DFT results

amorphous In-Ga oxide (In:Ga = 1:5), O atom (bonded to 1 In and 2 Ga; 3.23 Å from the defect) at an O vacancy (charge +2; the missing O was bonded to 1 In and 2 Ga; nearest metals Ga at 2.4 Å, Ga at 2.6 Å, In at 2.6 Å, In at 3.0 Å and Ga at 3.1 Å) by LAK on r2SCAN geometries (remark: such values missed their lab check; a learned potential made the glass; includes a lasting rearrangement of the glass) -> ¹⁷O quadrupolar coupling constant C_Q 3.51 MHz
beta-silicon nitride, B_Si-Al_Si complex, ground-state configuration in each charge state by DFT (r2SCAN) (remark: the supercell may bias an open shell's anisotropy; not checked against measurements) -> lowest eigenvalue of the elastic dipole tensor in charge state -1, with the Fermi level at the VBM (positive for lattice expansion) -5.9 eV, median eigenvalue of Pij for q = -1 and EF = Ev (positive = lattice expansion) -3.9 eV, maximum principal elastic dipole, charge -1, EF − E_VBM = 0 (positive for expansion) -0.5 eV
a-Al2O3/a-SiO2 stack, Al atom (bonded to 4 O at 1.76 to 1.81 Å; 2.6 Å from the defect's centre; 3.3 Å into the amorphous Al2O3 from the interface) at an O vacancy (charge +2; 5.2 Å into the amorphous Al2O3 from the interface) in a stack by r2SCAN ΔSCF on HSE06 geometries (remark: atoms' shifts narrowly missed their lab check; one small model of the interface; includes a wider rearrangement of the stack; the frozen core made Al's shifts 12% off in test molecules) -> Al 2p core-electron binding energy shift (ΔCEBE), zeroed at the interior average of the amorphous Al2O3 film without the defect 0.86 eV
fivefold-coordinated site on FeF3(01-12), reaction Fe(acac)* + F* + Sn(acac)2(g) → Fe(acac)2* + SnF(acac)(g) at a top Fe atom (originally bonded to 5 F), 1.33 nm² surface cell by r2SCAN+rVV10 (remark: not checked against measurements; a state may be metastable; crowded by its periodic images) -> ΔE_uptake of the ligand 0.08 eV
(2×1) Si(001) with H termination everywhere else, band of the bend of GeH bonded to Ge and two Si (2 modes per cell) at the reacting site after the step Ge2H6(g) → Ge2H5* + H* (at the two atoms of one dimer (bare Ge and bare Ge)), cell area 2.4 nm² by DFT (PBEsol) (remark: not checked against measurements; the product may have lower forms) -> absolute IR intensity A per cell (E-field perpendicular to the surface) 0.5 km/mol
surface reaction H2(a) → 2 H(a) on ruthenium (0001) precovered with 3.1 Me-amd per square nanometre, 1.59 nm² cell, Me-amd: N,N'-dimethylacetamidinate by optB88-vdW//rev-vdW-DF2 (remark: the same calculation in rev-vdW-DF2 missed its lab check on clean surfaces' barriers; no saddle was found on the path) -> maximum energy along the proposed path relative to the separately adsorbed products 0.82 eV, Ea,app along the proposed path (gas-phase reactant as reference) -0.22 eV
dissociation of adsorbed NiCl2 into adsorbed NiCl and Cl on Ni/Si-terminated NiSi(010) (b < a < c setting) by rev-vdW-DF2 (remark: this method puts whole depositions too far uphill) -> reaction energy for separately adsorbed reactants and products -0.52 eV
O-vacancy–2H complex near the interface of an orthorhombic Hf0.5Zr0.5O2(100) layer on amorphous SiO2, d = 5.9 Å from interface 1, in the o-Hf0.5Zr0.5O2 region by HISS (remark: one site in one model; the passivant doesn't stay bonded at the defect; the same calculation in HSE06 missed its lab check) -> ε(+4/+2) − E_VBM (orthorhombic Hf0.5Zr0.5O2) 3.03 eV
C54-type TiSi2(001), clean and reconstructed, after F adsorption at 30.6 nm⁻², reaction 1/2 F2(g) → F(surface), 1.57 nm² surface cell by RPBE//r2SCAN+rVV10 (remark: not checked against measurements; a rebuilt layer, which a real surface needn't reach) -> coverage-averaged reaction energy, 0 → this coverage -3.68 eV, average ΔE of reaction over the coverage range from 23.0 per nm² to the present coverage -3.55 eV
Al(CH3)2Cl* → Al(CH3)Cl* + CH3* on the (110) face of CoAl, Al/Co-terminated, with 3.3 CH2CHCH2 nm⁻² preadsorbed, surface cell area 0.91 nm² by RPBE//rev-vdW-DF2 (remark: the barrier may be too high, as the path starts above the reactants' lowest state; the saddle has no imaginary mode on a rigid slab) -> saddle-point energy with respect to the gaseous reactant 0.90 eV, transition-state energy relative to that on the clean surface, both referenced to the gas phase 1.10 eV
(101)-oriented α-cristobalite SiO2 with surface concentrations of 2.4 × 10¹⁴ OSi(CH3)3/cm² and 2.4 × 10¹⁴ OH/cm², S atom (bonded to O of the surface; accepting 2 H bonds from O) of adsorbed atomic S, 0.61 nm⁻² coverage by r2SCAN on r2SCAN+rVV10 geometries (remark: one of several forms of this termination; at best metastable, as a reacted form is lower) -> net Bader charge of the sulfur atom in the ground state -0.13 e
wurtzite GaN in P63mc, B on Ga's site next to Ca on Ga's site, charge 0, Cs symmetry, atom: the defect's B, with 3 N as neighbours by DFT (r2SCAN) -> Einstein wavenumber ν̃_E in the stiffest direction with the remaining atoms held fixed 942 cm^-1, ν̃_E (intermediate-stiffness axis, all other atoms fixed) 796 cm^-1, Einstein-oscillator wavenumber ν̃_E for one atom vibrating along its axis of smallest force constant in an otherwise rigid lattice 631 cm^-1